With LAK on r2SCAN geometries, we obtain for an O atom (bonded to 2 In and 2 Zn; 3.95 Å from the defect) at an O vacancy holding two H (charge +2; as one H on metal and a hydroxyl; the missing O was bonded to 2 In and 1 Zn; nearest metals Zn at 1.9 Å, In at 2.0 Å, In at 2.3 Å, In at 3.2 Å and In at 3.4 Å) in amorphous In-Zn-O with In:Zn = 1:1 (remark: such values missed their lab check; a learned potential made the glass) a quadrupole coupling C_Q of ¹⁷O of 2.42 MHz.
With optB88-vdW//rev-vdW-DF2, we obtain for SiH3N(C(CH3)(NCH3))(CH3)* → SiH2N(C(CH3)(NCH3))(CH3)* + H* on the Ru/Si-terminated (110) surface of CsCl-type RuSi (remark: the same calculation in rev-vdW-DF2 missed its lab check; it probably has a faster way to split; no saddle was found on the path) an energy of the proposed path's top above the adsorbed reactant of 0.50 eV and an energy of the proposed path's top relative to the gas-phase reactant of -1.72 eV.
Calculations on the reaction Mo((CH3)3CNH)(NH2)* → Mo((CH3)3CNH2)(NH)* on Mo/N-terminated β-Mo2N(001) with r2SCAN+rVV10//rev-vdW-DF2 (remark: this method puts whole depositions too far uphill; the program warned about an electronic state) yield a reaction energy (each species adsorbed separately) of 1.07 eV.
With PBEsol on r2SCAN geometries, we obtain for the (0001) 1SSF(3,1) in hexagonal silicon carbide (space group P63mc, No. 186) (4H polytype, Zhdanov numbers counted towards the Si face, under 2% tensile biaxial strain in the plane) a step in an electron's potential energy across the fault (going towards the cation face) of -0.004 eV.
Calculations on the reaction [NbO(OH)4(H2O)]⁻ + Cl⁻ + H⁺ ⇌ [NbOCl(OH)3(H2O)]⁻ + H2O in aqueous solution with ωB97M-V/SMD//B3LYP-D4 with no outer waters and a literature proton hydration energy (remark: not checked against measurements, and ωB97M-V/SMD's mean absolute error on binding constants is 8.1 log units) yield a log10 of the equilibrium constant at 25 °C of 10.1 and a standard Gibbs energy of reaction at 25 °C of -57.5 kJ/mol.
With r2SCAN+rVV10, we obtain for Hf(NMe2)4 adsorbed on amorphous Si3N4 with 4.3 NH2 and 4.3 NH per nm² (coverage 0.86 per nm², intact) (remark: one small patch, and a learned potential made the glass; the surface is metastable, as it has a lower form; a bond of the surface opens) a deformation energy of the surface of 2.72 eV, a deformation energy of the adsorbate of 1.58 eV, an interaction energy of the deformed adsorbate and surface of -5.96 eV and a nonlocal dispersion term of the adsorption energy of -0.83 eV.
With CCSD(T)//ωB97X-D3(BJ), we obtain for the gas-phase electron-impact dissociative ionization Mo(OH)3 + e⁻ → OH⁺ + Mo(OH)2 + 2e⁻ (remark: not checked against measurements) a thermochemical threshold energy at 0 K of 17.38 eV.
Calculations on wurtzite ZnO co-doped with Na (4.17% of cation sites) and Al (4.17% of cation sites) (stress-free, one quasi-random Zn44Na2Al2O48 cell) with HSE06 (remark: not checked against measurements) yield a longitudinal sound speed along c at open circuit of 6.46 km/s.
Calculations on the aqueous cleavage of the Si-N bond of Si(CH3)3-NHSiH3 (a cluster model of SiCN) by acid hydrolysis with H3O⁺ (3 further explicit waters, etchant at 1 mol/L, associative path) with B3LYP-D4/C-PCM (remark: this method missed its lab check; ωB97M-V's Si-N barriers are far below those from measured etch rates) yield a Gibbs energy rise at 25 °C (between the two points that set ωB97M-V's barrier) of 44.0 kJ/mol.
With r2SCAN+rVV10, we obtain for vacancy-compensated La-doped Pca2₁ Hf0.5Zr0.5O2, La on 6.25% of cation sites and vacancies on 1.56% of O sites (clamped to the polar phase's (111) plane at -2% biaxial strain, in its own lowest orientation, one quasi-random Hf15Zr15La2O63 cell) a mean Bader charge of La of 2.13 e, a mean Bader charge of Hf of 2.72 e, a mean Bader charge of Zr of 2.68 e and a mean Bader charge of O of -1.35 e.
With HSE06-D3(BJ)//r2SCAN+rVV10, we obtain for the etch step (*Si)2(*SiCl)GeCl → the surface without it + GeCl2(g) (GeCl2 leaving, with its neighbour's Cl) on Si0.5Ge0.5(100)-2×1 capped with one Cl per dimer atom (at a site where one Ge atom starts bonded to Cl at 2.16, Si at 2.40, Si at 2.41, Si at 2.46 Å, 1.22 nm² cell) (remark: r2SCAN+rVV10 missed its lab check on barriers; for the first to leave a perfect terrace; one random arrangement of the alloy; other bonds change too; the products lie above the transition state; the saddle covers only part of the step; the saddle may be that of another motion) an activation barrier of 4.18 eV and an overall barrier (largest rise from any state to a later one, desorption included) of 4.82 eV.
With r2SCAN with semicore states, we obtain for an O atom (bonded to 2 In and 1 Zn at 1.88 to 2.05 Å) in amorphous InGaZnO4 quenched at 3 K/ps (defect-free, quenched sample 4) (remark: such values missed their lab check; a learned potential made the glass) a quadrupole coupling C_Q of ¹⁷O of 5.12 MHz.